formula	system	theory	remark	oxygen-17 hyperfine interaction tensor eigenvalue closest to zero [MHz]	¹⁷O HFC principal value Aii (second largest in magnitude) [MHz]	¹⁷O HFC principal value Aii (greatest in magnitude) [MHz]	core-polarization contribution to the ¹⁷O isotropic hyperfine coupling constant [MHz]
ferroelectric orthorhombic hafnium oxide	titanium substituting for hafnium neighboring hydrogen in an interstitial position, charge -2, spin 1/2, about C1 symmetry, nucleus: O with 1 Ti at 2.12 Å and 3 Hf at 2.13 to 2.23 Å, 2.12 Å from the atom with the most spin	HSE06	the electron may be partly the host's own	-0.69	4.67	4.77	0.17
sapphire (alumina)	carbon substituting for oxygen neighboring carbon substituting for oxygen, charge 0, spin 1, about C1 symmetry, nucleus: O with 4 Al at 1.83 to 2.06 Å, 3.48 Å from the atom with the most spin	HSE06	-	-7.31	-7.36	-12.9	1.23